Computed values

- rhombohedral NaCoCrF6 (space group R3): r2SCAN+U magnetic moment per atom 0.67 μB per atom